Compound, System, Method, Remark, BE(W 4f7/2) relative to the Fermi edge with single-line experimental calibration [eV], W 4f7/2 CLS relative to the substrate component [eV]
pristine W(110), "surface W atom (bonded to H and 10 W, and to Si of the adsorbate; 0.1 Å above the adsorbate-free surface's top heavy atom; one of 2 alike) beside the adsorbed product of the step SiH2Cl2 → SiH2Cl* + Cl*, at a coverage of 0.88/nm²", RPBE ΔSCF on r2SCAN+rVV10 geometries, "its lab check passed, but had no case like this; the product may have lower forms", 31.14, -0.25